DFT results

The (001) surface of orthorhombic CaGeOSe₂ [P2₁2₁2₁] was studied in r2SCAN+rVV10, where its ionization energy equals 5.69 eV. The (221) surface of monoclinic Ca₅Sc₂O₈ [C2/m] was studied in r2SCAN, where its ionization energy equals 4.60 eV. Within r2SCAN, the (010) surface of triclinic NaLi₃WO₅ [P1̄] is found to have an ionization energy of 4.58 eV. The (001) surface of tetragonal LaAuO [P4/nmm] was studied in r2SCAN, where its ionization energy equals 5.20 eV. Within r2SCAN+rVV10, the (100) surface of tetragonal Li₂LaAlTe₄ [I4̄2m] is found to have an ionization energy of 6.19 eV. Within r2SCAN, the (010) surface of alpha-silver metavanadate is found to have an ionization energy of 6.32 eV. The (0001) surface of rocksaline MgWN₂ was studied in r2SCAN, where its ionization energy equals 3.68 eV. Within r2SCAN, the (011) surface of beta-aluminium titanate is found to have an ionization energy of 7.19 eV. Within r2SCAN+rVV10, the (0001) surface of rhombohedral GaGeSe [R3̄m] is found to have an ionization energy of 5.16 eV. Within r2SCAN, the (010) surface of NaLaTi2O6 [Pmn21] is found to have an ionization energy of 6.77 eV. The (100) surface of Mn(H2PO4)2 [C2/c] was studied in r2SCAN+U+rVV10, where its ionization energy equals 7.53 eV. Within r2SCAN+rVV10, the (101̄4) surface of rhombohedral NaInSe₂ [R3̄m] is found to have an ionization energy of 5.43 eV. The (101) surface of monoclinic BaHfV₂O₈ [C2/m] was studied in r2SCAN, where its ionization energy equals 7.10 eV. Within r2SCAN+rVV10, the (010) surface of orthorhombic ordered In₀.₂₅Al₀.₇₅Sb [Pmn2₁] is found to have an ionization energy of 4.97 eV. The (121) surface of triclinic ferrous oxide (FeO) [P1̄] was studied in r2SCAN+U+rVV10, where its ionization energy equals 4.10 eV. Within r2SCAN+rVV10, the (011̄5) surface of rhombohedral Sr₂Mg₂Sb₂Te [R3̄m] is found to have an ionization energy of 4.15 eV.